Computed values

Ra2AcTaO6 [I4/m] | r2SCANh | magnetic moment per atom 0.00 μB/atom
CoZn [Pm-3m] | r2SCAN meta-GGA | volume 12.2 A^3/atom
Cs<sub>2</sub>PoF<sub>6</sub> [Fm-3m] | r2SCAN meta-GGA | volume 22.9 A^3/atom
IrSeI [F-43m] | r2SCAN+D4 | E<sub>form</sub> -0.26 eV/atom
Rb2PtS2 [Immm] | HSE06 hybrid DFT | computed smallest direct gap 3.03 eV
Au<sub>3</sub>Gd [Pmmn] | r2SCAN meta-GGA | volume 20.3 A^3/atom
cesium sulfide (Cs<sub>2</sub>S) [Pbca] | r2SCAN meta-GGA | density 3.92 g/cm^3 | E<sub>coh</sub> 2.63 eV/atom; vs experiment: Cs2S (Pnma): density = 4.19 g/cm³ (direct density measurement), cohesive energy = 2.74 eV per atom (heats of formation)
Na3Cu2OsO6 [C2/m] | r2SCAN meta-GGA | decomposition energy (negative if stable) 19 meV atom⁻¹